Computed values

HSE predicts that the C_P defect in Au3SnP7 (P2_1/m, #11) (Wyck. 4f, x/a = 0.17, y/b = 0.08, z/c = 0.83) has a transition level ε(−/0) measured from the VBM of 0.02 eV and a transition level ε(−/0) measured down from the CBM of 0.46 eV.
r²SCAN+rVV10 gives a disordered solid solution of CdxMg1−xTe (x = 0.114) (F-43m, #216) an avg. NN spacing (Cd–Te) of 2.83 Å and an avg. NN spacing (Mg–Te) of 2.79 Å.
r²SCAN gives Cu2CdSiSe3S (11-2) (Cm, #8) (terminated by Cu over S, from the bulk band edges) an EA of 4.25 eV.
HSE gives the (001) surface of CoAs2 (P21/c) (ending in As over As and Co, from the bulk band edges) a VBM depth below vacuum of 5.12 eV.
r²SCAN gives LaAg(SeO4)2 (010) (P-1, #2) (terminated by O over O and AgO, from the bulk band edges) an EA of 4.16 eV.
r²SCAN gives Sn2IF3 (010) (Cmcm, #63) (terminated by a half-occupied layer of I over 2 Sn) a surface energy σ of 0.11 J/m^2.
HSE gives O on As's site next to O on As's site in zinc-blende AlAs (F-43m) (remark: the host may rearrange around O_As–O_As(0)) a metastable transition level ε(0/+) measured from the VBM of 0.49 eV and a metastable transition level ε(0/+) measured down from the CBM of 1.60 eV.
r²SCAN with HSE06 band edges predicts that the Sn_Bi defect in BaBiSbO6 (P-31c, #163) (remark: further charges may be stable) has a ZPL of the conduction-band-to-defect transition (initial charge state 0) of 1.64 eV, a lattice relaxation energy for electron capture by the 0 charge state of 1.36 eV, a ⟨ħω⟩ (e⁻ capture, initial q = 0) of 55 meV, a lower-bound Huang-Rhys factor for capture of an electron by the defect with charge 0 of 24.9 and a configuration-coordinate crossing-point barrier for electron capture by the 0 charge state of 0.01 eV.
HSE predicts that the N_i-S_O associate in baddeleyite-type HfO2 (remark: S_O–N_i(+3) can rearrange into a lower defect; S_O–N_i(+1) can rearrange into a lower defect; S_O–N_i can rearrange into a lower defect; a level of S_O–N_i may be missing) has a transition level ε(+/3+) measured from the VBM of 1.90 eV and a transition level ε(+/3+) measured down from the CBM of 3.79 eV.
r²SCAN with HSE06 band edges predicts that the Al_Mg defect in ordered Mg0.25Zn0.75O (Pmn2_1, #31) has a transition level ε(0/+) measured from the VBM of 3.15 eV and a transition level ε(0/+) measured down from the CBM of 0.06 eV.
r²SCAN gives Sr3In2Ge (001) (Cmcm, #63) (terminated by In over Sr) an isotropic part of the surface stress tensor (positive for tension) of 0.0 N/m.
r²SCAN predicts that the Vac_Al^{0} defect in Al4CO4 (Cmc2_1, #36) (8b site (0.23, 0.34, 0.79), under Al-rich conditions) has a ΔE_f of 9.77 eV.
r²SCAN gives the Vac_Ga^{0} defect in langasite-type Ca3Ga3TaSi2O14 (in the gallium-rich limit) an unrelaxed formation energy E_f of 11.00 eV and a change in total magnetization of 1 μ_B.
r²SCAN+rVV10 with HSE06 band edges predicts that substitutional Fe on the Er site in CsErCdTe3 (Cmcm) (growth conditions giving the lowest defect formation energy) has a formation energy (E_F = E_g/2) of 0.84 eV.
r²SCAN gives the (100) surface of Ca2Mg5Si8O22F2 (C2/m) (ending in 2 O over 5 O, 4 Si and 4 O, from the bulk band edges) an EA of 3.50 eV.
HSE predicts that the (110) surface of Cd4TeSe2S (I-42m) (ending in Cd over 2 Se, from the bulk band edges) has a VBM depth below vacuum of 6.13 eV.